{"formula": "Au2CdSiSe2Te2", "sg": "C2", "xc": "DFT (PBEsol)", "remark": "doubtful", "static dielectric constant": 19.1}
{"formula": "ordered Sr0.5Ca0.5O", "sg": "I41/amd", "case": "+1.5% uniaxial strain along [110]", "xc": "r²SCAN+D3(BJ)-ATM", "static dielectric constant": 20.7}
{"formula": "ZnTiF6", "sg": "Fm-3m", "case": "+1.5% biaxial strain in the (001) plane", "xc": "r2SCAN meta-GGA", "static dielectric constant": 8.7}
{"formula": "ScRbTe2", "sg": "R-3m", "case": "-0.5% uniaxial strain along [1-100]", "xc": "DFT (PBEsol)", "remark": "doubtful", "static dielectric constant": 16.1}
{"formula": "ScLi2O2F", "sg": "P-3m1", "xc": "DFT (PBEsol)", "static dielectric constant": 18.8}
{"formula": "TlAlK2Te4", "sg": "I-42m", "xc": "r2SCAN meta-GGA", "remark": "doubtful", "static dielectric constant": 11.6}
{"formula": "Al2GaIn5O12", "sg": "P1", "case": "+1% biaxial strain in the (100) plane", "xc": "DFT (PBEsol)", "static dielectric constant": 12.5}
{"formula": "BaRa3O4", "sg": "Cmmm", "xc": "r²SCAN+D4", "static dielectric constant": 103.7}